r2SCAN gives BeFe2Ge2 (Pnma) a calculated density of 7.15 g/cm3, a decomposition energy (negative if stable) of 135 meV/atom, a cohesive energy of the solid of 4.14 eV atom⁻¹ and a Fermi-level density of states of 0.34 per eV per atom. r2SCAN predicts that ReOsO6 (P4/mmm) has a calculated density of 7.51 g/cm3, a decomposition energy (negative if stable) of -22 meV/atom, a cohesive energy of the solid of 5.52 eV atom⁻¹ and a Fermi-level density of states of 0.20 per eV per atom. r2SCAN+rVV10 gives Tl3NbTe4 (P63) a calculated density of 6.20 g/cm3, a decomposition energy (negative if stable) of 98 meV/atom and a cohesive energy of the solid of 3.29 eV atom⁻¹. r2SCAN predicts that BeNa2H4 (P-3m1) has a calculated density of 1.28 g/cm3, a decomposition energy (negative if stable) of 36 meV/atom and a cohesive energy of the solid of 2.46 eV atom⁻¹.